Task: estimate the rev-vdW-DF2 result for the band of the antisymmetric Si-O stretch of O bonded to C and Si (mixed with the skeletal bend at Si bonded to C and three O; one mode per cell) at the reacting site after the step O-H* + SiPh(OMe)3 → O-SiPh(OMe)2* + MeOH on α-cristobalite SiO2(101) with 4.9 single silanols per nm² (1.6 nm² cell) (remark: the product may have lower forms).
Answer: avg. bond length (stretching bonds) 1.654 Å

Q: What does rev-vdW-DF2 give for the band of the antisymmetric C-H stretch of CH3 bonded to Si (6 modes per cell) at the reacting site after the step SiMe3Cl → SiMe3* + Cl* on clean p(2×2)-reconstructed Si(100) surface with asymmetric dimers (1.2 nm² cell) (remark: the product may have lower forms)?
A: The avg. bond length (stretching bonds) is 1.104 Å.